Calculated properties

| Compound | Symmetry | Theory | Remark | Energy relative to the composition-weighted average of TiFe and TiCo in their Pm-3m forms [meV/atom] |
|---|---|---|---|---|
| CoFe₃Ti₄ | No. 229 | GGA-PBE | doubtful: it includes the strain energy of another functional's geometry | 3.960 |